P hopping along Si³⁺-O-Si⁴⁺ in amorphous SiO2 with an oxygen vacancy (across 4: Si-O-Si 119°) with charge +1; r²SCAN (VASP, relaxed, arrangements: 3); energy change in the hop: 0.500 eV
Si hopping along O-Si⁴⁺-O at a Si(110)/SiO2 interface, model E (around 6: Si-O-Si 128° and 124°); r²SCAN (VASP, on a learned potential's structure, mesh: 2); energy change in the hop: -1.99 eV
B hopping along Si⁰-Si³⁺-O at a Si(110)/SiO2 interface, model E (entry 6: Si-Si 2.39 Å, Si-O-Si 125°) with charge +1; r²SCAN (CP2K, relaxed, mesh: 1); energy change in the hop: -0.360 eV
H jump along the O-Si⁴⁺-O unit at site 12, with Si-O-Si bond angles of 138° and 133°, in model B of the SiO2/Si(001) interface; HSE06 (VASP, on relaxed structures, force limit: 0.028); energy change in the hop: -0.270 eV
As migration along Si²⁺-O-Si³⁺ at a rough Si(001)/SiO2 interface under +6.0% strain (across site 30, Si-O-Si angle 171°); PET-MAD (a learned potential); energy change in the hop: 0.190 eV; migration barrier: 1.58 eV
O hopping along Si³⁺-AlH(for O)-Ge(for Si⁴⁺) at a Si(110)/SiO2 interface, model B (across 13: Si-O-Si 132°); hybrid DFT (HSE06); energy change in the hop: 1.49 eV